| Crystal | Space group | Case | Theory | Remark | Result |
|---|---|---|---|---|---|
| Pd5Ag | P4/mmm | - | r2SCAN meta-GGA | - | lattice parameter along the a axis 2.775 Å; length of lattice vector c 11.91 Å; calculated density 11.59 g/cm³; average nearest-neighbor distance 2.764 Å; shortest nearest-neighbor distance 2.758 Å |
| MgMnAu₂(110) | P4/mmm | film thickness 4.5 Å | r2SCAN meta-GGA | - | largest on-site spin moment 4.302 μ_B |
| Zr₃Ti₅N₈ | R-3m | substitutional oxygen on the nitrogen site (site 1 of 4), doped with 4.17% oxygen | MS0 | - | D(E) averaged from about 0.4 eV below to about 0.4 eV above E_F 0.378 states/eV per atom |
| PtPdCu2 | Fm-3m | (110) surface, 4.2 Å film | HISS+SOC | - | calculated VBM–CBM gap 0.00 eV |
| ThSi2-type uranium disilicide(100) | - | film thickness 3.8 Å | r2SCAN meta-GGA | - | D(E) averaged from about 0.2 eV below to about 0.2 eV above E_F 2.093 states/eV per atom |
| CdHg₂Te₃ | Pmm2 | substitutional iodine on the tellurium site (site 2 of 4), sublattice concentration 1/12 | PET-OMat-S+D3(BJ) (machine-learned potential) | - | substitution energy -0.42 eV |
| In₄P₂AsSb | Cm | substitutional carbon on the arsenic site (site 2 of 2), sublattice concentration 1/6 | DFT-LDA | doubtful: it includes the strain energy of another functional's geometry | substitution energy 3.00 eV |
| cadmium hexafluorozirconate (CdZrF₆) | Fm-3m | (001) surface, film thickness 8.4 Å | r2SCAN meta-GGA | - | valence band maximum below the vacuum level 10.35 eV |
| CdInGaSe₂Te₂ | C2 | neutral gallium antisite on the indium site, 35-atom cell, μ_i = μ_i(pure element) | r2SCAN meta-GGA | - | defect formation energy 0.12 eV |
| IrZnIn₂(11-20) | P6₃/mmc | film thickness 11.1 Å | HSE06 hybrid DFT | - | D(E) averaged from about 0.2 eV below to about 0.2 eV above E_F 0.299 states/eV per atom |
| CsK4H5 | C2/m | (100) surface, 11.7 Å film | WC | - | electron affinity (EA) 0.95 eV |
| MgCd₂Se₃ | Imm2 | - | HSE06 hybrid DFT | - | calculated widest band gap in the vicinity of the Fermi level 2.214 eV; calculated gap between the highest occupied and lowest unoccupied levels 2.214 eV |